| Compound | Case | Functional | Remark | Result |
|---|---|---|---|---|
| InGaZnO4 (amorphous, low density, 5.53 g/cm³) | O atom (bonded to 1 In, 1 Ga and 1 Zn; 3.25 Å from the defect) at interstitial H (charge +1; as a hydroxyl; nearest metals Zn at 2.5 Å, Ga at 2.7 Å, In at 2.8 Å, Zn at 2.9 Å and Zn at 3.0 Å) | LAK on r2SCAN geometries | such values missed their lab check; a learned potential made the glass; the sign means little, as η is near 1 | ¹⁷O quadrupolar coupling constant C_Q -4.28 MHz |
| a-In–Ga–Zn–O with cation ratio In:Ga:Zn = 3:1:2 | O atom (bonded to 1 In and 2 Ga; 2.91 Å from the defect) at an O vacancy (charge 0; the missing O was bonded to 2 In and 1 Ga; nearest metals Ga at 1.5 Å, In at 1.8 Å, In at 2.5 Å, Ga at 3.4 Å and Zn at 3.5 Å) | HSE06 on r2SCAN geometries | such values missed their lab check; a learned potential made the glass | ¹⁷O quadrupolar coupling constant C_Q 5.12 MHz |
| a-In–Ga–Zn–O with cation ratio In:Ga:Zn = 2:1:1 | O atom (bonded to 3 In and 1 Ga; 2.74 Å from the defect) at interstitial H (charge -1; as a hydroxyl; nearest metals Zn at 2.3 Å, In at 2.6 Å, In at 2.7 Å, In at 3.0 Å and In at 3.0 Å) | LAK on r2SCAN geometries | such values missed their lab check; a learned potential made the glass; it may ionize in a larger cell; metals trap two of the electrons, and in HSE06 such forms are almost never as stable as charge +1 | ¹⁷O quadrupolar coupling constant C_Q 1.21 MHz |
| a-In–Ga–Zn–O with cation ratio In:Ga:Zn = 2:3:1 | O atom (bonded to 1 In, 1 Ga and 2 Zn; 3.64 Å from the defect) at an O vacancy (charge +2; the missing O was bonded to 2 Ga and 1 Zn; nearest metals Zn at 1.6 Å, Ga at 2.4 Å, Ga at 2.7 Å, Zn at 3.5 Å and Ga at 3.5 Å) | HSE06 on r2SCAN geometries | such values missed their lab check; a learned potential made the glass | ¹⁷O quadrupolar coupling constant C_Q -3.37 MHz |
| a-In–Ga–Zn–O with cation ratio In:Ga:Zn = 1:3:2 | O atom (bonded to 2 Ga and 2 Zn; 3.49 Å from the defect) at an O vacancy (charge +2; the missing O was bonded to 2 In and 1 Zn; nearest metals In at 2.2 Å, In at 2.5 Å, Zn at 2.7 Å, Ga at 3.4 Å and Ga at 3.5 Å) | HSE06 on r2SCAN geometries | such values missed their lab check; a learned potential made the glass; includes a lasting rearrangement of the glass | ¹⁷O quadrupolar coupling constant C_Q -2.43 MHz |
| amorphous In-Ga-Zn oxide (In:Ga:Zn = 1:4:1) | O atom (bonded to 1 In and 2 Ga at 1.87 to 2.08 Å), defect-free, quenched sample 2 | r²SCAN | such values missed their lab check; a learned potential made the glass | ¹⁷O quadrupolar coupling constant C_Q 5.59 MHz; asymmetry parameter of the nuclear quadrupole interaction 0.58 |
| amorphous Ga-Zn oxide (Ga:Zn = 1:1) | O atom (bonded to 1 Ga and 2 Zn; to 2 Ga and 1 Zn without the defect; 3.40 Å from the defect) at an O vacancy (charge +2; the missing O was bonded to 1 Ga and 3 Zn; nearest metals Ga at 2.1 Å, Zn at 2.2 Å, Zn at 2.2 Å, Zn at 2.2 Å and Ga at 3.0 Å) | HSE06 on r2SCAN geometries | such values missed their lab check; a learned potential made the glass; includes a lasting rearrangement of the glass | ¹⁷O quadrupolar coupling constant C_Q 4.74 MHz |
| In2O3 in the amorphous state | O atom (bonded to 4 In at 2.14 to 2.34 Å), defect-free, quenched sample 4 | HSE06 on r2SCAN geometries | such values missed their lab check; a learned potential made the glass | ¹⁷O quadrupolar coupling constant C_Q 2.32 MHz |
| amorphous In-Ga-Zn oxide (In:Ga:Zn = 2:2:1) | O atom (bonded to 2 In and 2 Zn at 1.92 to 2.30 Å), defect-free, quenched sample 8 | HSE06 on r2SCAN geometries | such values missed their lab check; a learned potential made the glass | ¹⁷O quadrupolar coupling constant C_Q 2.75 MHz |